At the r2SCAN level, an H atom (neighbours Zn at 1.55 Å (which has 2 O); nearest O at 2.78 and 2.85 Å) at interstitial H (charge -1; as H on metal; nearest metals Zn at 1.6 Å, In at 2.5 Å, Zn at 2.7 Å, Zn at 3.0 Å and In at 3.1 Å) in InGaZnO4 in a low-density amorphous state at 4.75 g/cm³ (remark: such values missed their lab check, which had only other elements; a learned potential made the glass; usually not the lowest form at this charge; includes a lasting rearrangement of the glass) shows a ²H C_Q of 0.073 MHz and an asymmetry ηQ of the quadrupole coupling tensor of 0.08. According to LAK on r2SCAN geometries, an H atom (of a hydroxyl; nearest O at 0.975 and 2.47 Å; its O has Ga at 1.91 Å (which has 4 O), Ga at 2.02 Å (4 O)) at an O vacancy holding two H (charge +2; as one H on metal and a hydroxyl; the missing O was bonded to 3 Ga; nearest metals Ga at 1.6 Å, Ga at 2.0 Å, Ga at 2.7 Å, Ga at 3.4 Å and Ga at 3.4 Å) in gallium zinc oxide (amorphous, 2 Ga per 1 Zn) (remark: such values missed their lab check, which had only other elements; a learned potential made the glass; includes a lasting rearrangement of the glass) has a ²H C_Q of 0.272 MHz and an asymmetry ηQ of the quadrupole coupling tensor of 0.04. At the r2SCAN level, an H atom (neighbours Ga at 1.58 Å (which has 3 O); nearest O at 2.54 and 2.62 Å) at interstitial H (charge -1; as H on metal; nearest metals Ga at 1.6 Å, Ga at 2.5 Å, Zn at 2.8 Å, Zn at 2.9 Å and Zn at 3.4 Å) in non-crystalline In–Ga–Zn oxide with [In]:[Ga]:[Zn] = 1:3:2 (remark: such values missed their lab check, which had only other elements; a learned potential made the glass; usually not the lowest form at this charge; includes a lasting rearrangement of the glass) shows a ²H C_Q of 0.068 MHz and an asymmetry ηQ of the quadrupole coupling tensor of 0.08. At the r2SCAN level, an H atom (of a hydroxyl; nearest O at 0.975 and 2.06 Å; its O has Zn at 2.12 Å (which has 4 O), In at 2.22 Å (6 O), In at 2.23 Å (5 O)) at interstitial H (charge +1; as a hydroxyl; nearest metals In at 2.5 Å, Zn at 2.6 Å, In at 2.8 Å, In at 2.8 Å and Zn at 2.8 Å) in non-crystalline In–Ga–Zn oxide with [In]:[Ga]:[Zn] = 3:1:1 (remark: such values missed their lab check, which had only other elements; a learned potential made the glass; includes a lasting rearrangement of the glass) shows a ²H C_Q of 0.270 MHz and an asymmetry ηQ of the quadrupole coupling tensor of 0.03.